Simulation summary

Formula	System	Method	Remark	Result
O₂Si-back-bonded Si dangling bond near the SiO2/Si(111) interface	1.4 Å into the amorphous SiO2 from interface 1, total charge 0, reaction: Si-H + HF → Si-F + H2	r2SCAN+rVV10 + transition-state theory with a kT/h prefactor	one path at one site in one model; not checked against measurements	lg(kf/s⁻¹), ZPE-corrected, at 125 °C 2.1; lg(kf/s⁻¹), ZPE-corrected, at 400 °C 6.7
near-interfacial V_O in model 2 of an amorphous HfO2/SiO2 bilayer, both layers amorphous	1.2 Å into the amorphous SiO2 from interface 1, total charge 0, reaction: Si-Si + H2 → Si-H + H-Si	HISS + transition-state theory with a kT/h prefactor	one path at one site in one model; an end point may not be fully relaxed; may include a change elsewhere in the stack; not checked against measurements	lg(kf/s⁻¹), ZPE-corrected, at 125 °C -21.3; lg(kf/s⁻¹), ZPE-corrected, at 400 °C -7.1
twofold-coordinated O with a dangling bond (bonded to two Al) near the a-Al2O3/monolayer-WSe2 interface	1.3 Å into the amorphous Al2O3 from interface 1, total charge 0, reaction: O-H + H′2 → O-H′ + HH′	HISS + transition-state theory with a kT/h prefactor	one path at one site in one model; not checked against measurements	lg(kf/s⁻¹), ZPE-corrected, at 125 °C 2.0; lg(kf/s⁻¹), ZPE-corrected, at 400 °C 6.7; base-10 logarithm of the reverse rate constant (s⁻¹) including zero-point energy at 125 °C 2.0; base-10 logarithm of the reverse rate constant (s⁻¹) including zero-point energy at 400 °C 6.7
•N=Si2 center near the Si3N4 interface with polar GaN surfaces	2.7 Å into the amorphous Si3N4 from interface 1, the Ga face, (0001), of GaN against Si3N4, total charge 0, reaction: N-H + H′2 → N-H′ + HH′	HISS + transition-state theory with a kT/h prefactor	one path at one site in one model; more than one step, with one saddle converged; only one step of a longer route, starting from an intermediate; not checked against measurements	lg(kf/s⁻¹), ZPE-corrected, at 125 °C -4.5; lg(kf/s⁻¹), ZPE-corrected, at 400 °C 2.8; base-10 logarithm of the reverse rate constant (s⁻¹) including zero-point energy at 125 °C -4.5; base-10 logarithm of the reverse rate constant (s⁻¹) including zero-point energy at 400 °C 2.9
non-defective Si-O bond near the SiO2-on-4H-SiC interface (polar faces, model 3)	0.2 Å into the amorphous SiO2 from interface 1, the Si face, (0001), of 4H-SiC against SiO2, total charge 0, reaction: Si-O + NH3 → Si-NH2 + H-O	r2SCAN+rVV10 + transition-state theory with a kT/h prefactor	one path at one site in one model; the bonds that change differ from those named; not checked against measurements	lg(kf/s⁻¹), ZPE-corrected, at 125 °C -12.6; lg(kf/s⁻¹), ZPE-corrected, at 400 °C -1.9; base-10 logarithm of the reverse rate constant (s⁻¹) including zero-point energy at 125 °C -0.2; base-10 logarithm of the reverse rate constant (s⁻¹) including zero-point energy at 400 °C 5.4
Al2SiO5/GaN(0001) interface with a nearby oxygen vacancy	5.0 Å into the amorphous Al2SiO5 from interface 1, the Ga face, (0001), of GaN against Al2SiO5, total charge 0, reaction: the O vacancy + H2 → 2 H on its cations	HISS + transition-state theory with a kT/h prefactor	one path at one site in one model; may include a change elsewhere in the stack; not checked against measurements	lg(kf/s⁻¹), ZPE-corrected, at 125 °C -11.8; lg(kf/s⁻¹), ZPE-corrected, at 400 °C -1.5; base-10 logarithm of the reverse rate constant (s⁻¹) including zero-point energy at 125 °C -20.1; base-10 logarithm of the reverse rate constant (s⁻¹) including zero-point energy at 400 °C -6.4
N vacancy near the interface of Si3N4 deposited on the polar faces of Al0.25Ga0.75N	5.8 Å into the Al0.25Ga0.75N from interface 2, the N face, (000-1), of Al0.25Ga0.75N against Si3N4, total charge +2, reaction: H in the N vacancy → the vacancy + H on a nearby anion	r2SCAN + transition-state theory with a kT/h prefactor	one path at one site in one model; not checked against measurements	lg(kf/s⁻¹), ZPE-corrected, at 125 °C -14.2; lg(kf/s⁻¹), ZPE-corrected, at 400 °C -2.9
SiO2/Si0.75Ge0.25(110) strained to Si	Si dangling bond (backed by three Si, a centre of the Pb family) near the interface, 0.9 Å into the Si0.75Ge0.25 from interface 1, total charge 0, reaction: Si-H → bare Si + H on a nearby anion	r2SCAN + transition-state theory with a kT/h prefactor	one path at one site in one model; the same calculation in HSE06 missed its lab check	lg(kf/s⁻¹), ZPE-corrected, at 125 °C -12.8; lg(kf/s⁻¹), ZPE-corrected, at 400 °C -2.0
DB_In (back bonds to 2 P + 1 O) near the Al2O3/InP interface on the In-terminated (001) face of InP	0.5 Å into the InP from interface 1, the upper cation-terminated (001) face of InP against Al2O3, total charge 0, reaction: In-H → bare In + H in a nearby bond	HISS + transition-state theory with a kT/h prefactor	one path at one site in one model; the bonds that change differ from those named; not checked against measurements	lg(kf/s⁻¹), ZPE-corrected, at 125 °C -6.8; lg(kf/s⁻¹), ZPE-corrected, at 400 °C 1.5; base-10 logarithm of the reverse rate constant (s⁻¹) including zero-point energy at 125 °C 5.2; base-10 logarithm of the reverse rate constant (s⁻¹) including zero-point energy at 400 °C 8.6
O vacancy near the interface of SiO2 deposited on the polar faces of GaN	6.1 Å into the amorphous SiO2 from interface 1, the Ga face, (0001), of GaN against SiO2, total charge +1, reaction: Si-H-Si → Si-Si + H on a nearby anion	r2SCAN + transition-state theory with a kT/h prefactor	one path at one site in one model; more than one step, with one saddle converged; not checked against measurements	lg(kf/s⁻¹), ZPE-corrected, at 125 °C -11.5; lg(kf/s⁻¹), ZPE-corrected, at 400 °C -1.3
a regular Si-N bond near the interface of Si3N4 on Si(001)	1.8 Å into the amorphous Si3N4 from interface 1, total charge 0, reaction: among the atoms of Si-N + H2, a step that breaks H-H and forms Si-H, Si-H and N-H	r2SCAN + transition-state theory with a kT/h prefactor	one path at one site in one model; a more direct path may be much lower; not checked against measurements	lg(kf/s⁻¹), ZPE-corrected, at 125 °C -7.7; lg(kf/s⁻¹), ZPE-corrected, at 400 °C 1.0; base-10 logarithm of the reverse rate constant (s⁻¹) including zero-point energy at 125 °C 8.5; base-10 logarithm of the reverse rate constant (s⁻¹) including zero-point energy at 400 °C 10.6
near-interface Ge dangling bond with three Ge back-bonds at GeO2/Ge(001)	1.5 Å into the Ge from interface 2, total charge 0, reaction: Ge• + NH3 → Ge-NH2 + H	r2SCAN+rVV10 + transition-state theory with a kT/h prefactor	one path at one site in one model; the bonds that change differ from those named; the released atom ends up bonded, not free; not checked against measurements	lg(kf/s⁻¹), ZPE-corrected, at 125 °C -2.2; lg(kf/s⁻¹), ZPE-corrected, at 400 °C 4.2
regular Al-O bond near the interface of Al2O3-covered Si(001)	1.8 Å into the amorphous Al2O3 from interface 1, the upper (001) face of Si against Al2O3, total charge 0, reaction: Al-O + H2 → Al-H + H-O	HSE06 + transition-state theory with a kT/h prefactor	one path at one site in one model; not checked against measurements	lg(kf/s⁻¹), ZPE-corrected, at 125 °C -5.3; lg(kf/s⁻¹), ZPE-corrected, at 400 °C 2.4; base-10 logarithm of the reverse rate constant (s⁻¹) including zero-point energy at 125 °C 7.0; base-10 logarithm of the reverse rate constant (s⁻¹) including zero-point energy at 400 °C 9.6
a Si dangling bond (backed by three Si) near the interface of HfO2 on Si(001)	0.7 Å into the Si from interface 2, the lower (001) face of Si against HfO2, total charge 0, reaction: Si-Cl + H2O → Si-OH + HCl	HSE06 + transition-state theory with a kT/h prefactor	one path at one site in one model; an end point may not be fully relaxed; not checked against measurements	lg(kf/s⁻¹), ZPE-corrected, at 125 °C 1.5; lg(kf/s⁻¹), ZPE-corrected, at 400 °C 6.4
near-interface Ge dangling bond with three Ge back-bonds at HfO2/Ge(001)	0.6 Å into the Ge from interface 1, the upper (001) face of Ge against HfO2, total charge 0, reaction: Ge-H → bare Ge + H in a nearby bond	r2SCAN + transition-state theory with a kT/h prefactor	one path at one site in one model; a route with other bond changes is lower; not checked against measurements	lg(kf/s⁻¹), ZPE-corrected, at 125 °C -9.4; lg(kf/s⁻¹), ZPE-corrected, at 400 °C -0.1; base-10 logarithm of the reverse rate constant (s⁻¹) including zero-point energy at 125 °C 4.8; base-10 logarithm of the reverse rate constant (s⁻¹) including zero-point energy at 400 °C 8.3
normal As–As bond in the vicinity of the GaAs(001)/Al2O3 interface (GaAs with As termination)	1.5 Å into the GaAs from interface 2, the lower As-terminated (001) face of GaAs against Al2O3, total charge 0, reaction: among the atoms of As-As + H2, a step that breaks As-As, As-H, As-H, O-Al and Al-H and forms As-H, As-H and As-H	HISS + transition-state theory with a kT/h prefactor	one path at one site in one model; a more direct path may be much lower; an end point may not be fully relaxed; more than one step, with one saddle converged; r2SCAN's zero-point terms may not suit the hybrids; not checked against measurements	lg(kf/s⁻¹), ZPE-corrected, at 125 °C -1.1; lg(kf/s⁻¹), ZPE-corrected, at 400 °C 4.9; base-10 logarithm of the reverse rate constant (s⁻¹) including zero-point energy at 125 °C -4.9; base-10 logarithm of the reverse rate constant (s⁻¹) including zero-point energy at 400 °C 2.6
silicon dangling bond backed by one germanium, one oxygen and one silicon atom near the interface of HfO2/SiO2 on Si0.5Ge0.5(001) strained to the silicon lattice	0.7 Å into the Si0.5Ge0.5 from interface 1, the upper (001) face of Si0.5Ge0.5 against SiO2, total charge +1, reaction: Si-H + H on an anion → bare Si + H2	HISS + transition-state theory with a kT/h prefactor	one path at one site in one model; the same calculation in HSE06 missed its lab check	lg(kf/s⁻¹), ZPE-corrected, at 125 °C 10.0; lg(kf/s⁻¹), ZPE-corrected, at 400 °C 11.4; base-10 logarithm of the reverse rate constant (s⁻¹) including zero-point energy at 125 °C 9.3; base-10 logarithm of the reverse rate constant (s⁻¹) including zero-point energy at 400 °C 11.0
regular Al-Sn bond near the interface of an amorphous Al2O3 film on SnO(001)	0.7 Å into the SnO from interface 1, total charge 0, reaction: Al-Sn + HF → Al-F + H-Sn	RPBE + transition-state theory with a kT/h prefactor	one path at one site in one model; may include a change elsewhere in the stack; more than one step, with one saddle converged; not checked against measurements	lg(kf/s⁻¹), ZPE-corrected, at 125 °C -13.4; lg(kf/s⁻¹), ZPE-corrected, at 400 °C -2.4
Ga dangling-bond centre with two As and one O neighbours near the interface of Al2O3 and cation-terminated In0.5Ga0.5As(001)	0.5 Å into the In0.5Ga0.5As from interface 2, the lower cation-terminated (001) face of In0.5Ga0.5As against Al2O3, total charge -1, reaction: Ga-H → H in one of that atom's back bonds	HISS + transition-state theory with a kT/h prefactor	one path at one site in one model; the bonds that change differ from those named; not checked against measurements	lg(kf/s⁻¹), ZPE-corrected, at 125 °C -5.3; lg(kf/s⁻¹), ZPE-corrected, at 400 °C 2.4; base-10 logarithm of the reverse rate constant (s⁻¹) including zero-point energy at 125 °C 7.9; base-10 logarithm of the reverse rate constant (s⁻¹) including zero-point energy at 400 °C 10.2
(Ge)(O)(Si)Si dangling-bond center, with the DB on the central Si, near the SiO2/Si0.5Ge0.5(001) interface (Si0.5Ge0.5 coherently strained to Si)	0.7 Å into the Si0.5Ge0.5 from interface 2, total charge 0, reaction: Si-H + H′2 → Si-H′ + HH′	RPBE + transition-state theory with a kT/h prefactor	one path at one site in one model; the reactants have a lower arrangement; the same calculation in HSE06 missed its lab check	lg(kf/s⁻¹), ZPE-corrected, at 125 °C -5.0; lg(kf/s⁻¹), ZPE-corrected, at 400 °C 2.5
a Si dangling bond (backed by three C) near the interface of Al2O3 on 4H-SiC(0001)	0.8 Å into the 4H-SiC from interface 1, the Si face, (0001), of 4H-SiC against Al2O3, total charge 0, reaction: Si-H → H in one of that atom's back bonds	r2SCAN + transition-state theory with a kT/h prefactor	one path at one site in one model; the same calculation in HSE06 missed its lab check	lg(kf/s⁻¹), ZPE-corrected, at 125 °C -28.4; lg(kf/s⁻¹), ZPE-corrected, at 400 °C -11.3
V_O near the a-SiO2/1L-MoS2 interface	3.2 Å into the amorphous SiO2 from interface 1, total charge +1, reaction: Si-H-Si → Si-Si + H on a nearby anion	HISS + transition-state theory with a kT/h prefactor	one path at one site in one model; not checked against measurements	lg(kf/s⁻¹), ZPE-corrected, at 125 °C -16.6; lg(kf/s⁻¹), ZPE-corrected, at 400 °C -4.3
a Ge dangling bond (backed by three Ge) near the interface of Al2O3 on Ge(001)	0.6 Å into the Ge from interface 2, the lower (001) face of Ge against Al2O3, total charge 0, reaction: among the atoms of Ge• + HCl, a step that breaks O-Al, Al-Cl, O-H and Al-Cl and forms Ge-Cl, Ge-H and Al-O	r2SCAN+rVV10 + transition-state theory with a kT/h prefactor	one path at one site in one model; a more direct path may be much lower; more than one step, with one saddle converged; not checked against measurements	lg(kf/s⁻¹), ZPE-corrected, at 125 °C -20.7; lg(kf/s⁻¹), ZPE-corrected, at 400 °C -6.7; base-10 logarithm of the reverse rate constant (s⁻¹) including zero-point energy at 125 °C 3.9; base-10 logarithm of the reverse rate constant (s⁻¹) including zero-point energy at 400 °C 7.8
N DB with three Ga back bonds near the SiO2/Al0.25Ga0.75N interfaces on the polar faces	0.9 Å into the Al0.25Ga0.75N from interface 2, the N face, (000-1), of Al0.25Ga0.75N against SiO2, total charge 0, reaction: N-H → bare N + H on a nearby anion	HISS + transition-state theory with a kT/h prefactor	one path at one site in one model; not checked against measurements	lg(kf/s⁻¹), ZPE-corrected, at 125 °C -1.7; lg(kf/s⁻¹), ZPE-corrected, at 400 °C 4.5; base-10 logarithm of the reverse rate constant (s⁻¹) including zero-point energy at 125 °C 8.8; base-10 logarithm of the reverse rate constant (s⁻¹) including zero-point energy at 400 °C 10.7